* rhombohedral Al₅BiP₄ (R3̄m), non-spin-polarized: r2SCAN+rVV10 theoretical density 3.39 g/cc, cohesive energy per atom 4.03 eV/atom, density of states at the Fermi level 0.143 per eV per atom
* triclinic CoSc₂VN₄ (P1̄): DFT (r2SCAN) theoretical density 5.18 g/cc, ΔE vs. competing phases 116 meV per atom, cohesive energy per atom 5.89 eV/atom
* tetragonal MnTiO₄ (I4₁md): r2SCAN+U theoretical density 4.68 g/cc
* BaMgMoO5 (P-1): DFT (r2SCAN) theoretical density 4.48 g/cc, ΔE vs. competing phases 97 meV per atom, cohesive energy per atom 5.66 eV/atom
* tetragonal Ba₃Fe₄Zn₂As₄P₂ (I4mm): DFT (r2SCAN) theoretical density 5.87 g/cc, ΔE vs. competing phases 16 meV per atom, cohesive energy per atom 3.83 eV/atom, density of states at the Fermi level 0.05 per eV per atom
* monoclinic Mg₃Ti₂O₆ (C2/m): r2SCAN+U theoretical density 3.95 g/cc, ΔE vs. competing phases 173 meV per atom
* TlSbS2 (R-3m): r2SCAN+rVV10 theoretical density 6.36 g/cc, cohesive energy per atom 3.20 eV/atom [lab value: TlSbS2 (weissbergite, P-1): density = 5.79 g/cm³]
* monoclinic CrRh₃O₆ (P2₁/c): r2SCAN+U theoretical density 7.47 g/cc, ΔE vs. competing phases 3 meV per atom
* monoclinic NiSc₂O₅ (C2/m): r2SCAN+U theoretical density 4.42 g/cc, ΔE vs. competing phases 61 meV per atom
* monoclinic WMo₂N (C2/m): DFT (r2SCAN) theoretical density 12.47 g/cc, ΔE vs. competing phases 52 meV per atom, cohesive energy per atom 6.23 eV/atom, density of states at the Fermi level 0.52 per eV per atom
* MgSc2SiO6 (P-1), no spin: r2SCAN+U theoretical density 3.51 g/cc
* triclinic CoPd₂ZrO₆ (P1̄): r2SCAN+U theoretical density 6.93 g/cc, ΔE vs. competing phases 101 meV per atom
* orthorhombic CsHgS (Cmmm): DFT (r2SCAN) theoretical density 4.56 g/cc, ΔE vs. competing phases 84 meV per atom, cohesive energy per atom 2.15 eV/atom
* monoclinic NiHfS₃ (P2₁/m): r2SCAN+rVV10 theoretical density 6.00 g/cc, ΔE vs. competing phases 19 meV per atom, cohesive energy per atom 5.43 eV/atom
* triclinic Ir₂OS₃ (P1): r2SCAN+rVV10 theoretical density 9.21 g/cc, ΔE vs. competing phases 67 meV per atom, cohesive energy per atom 5.14 eV/atom
* monoclinic Nd₂PdPb (Pm): DFT (r2SCAN) theoretical density 9.04 g/cc, ΔE vs. competing phases 50 meV per atom, density of states at the Fermi level 0.64 per eV per atom